Hf3Ge2 (P4/mbm), (101) surface, 6.5 Å film; r2SCAN; vacuum work function: 3.78 eV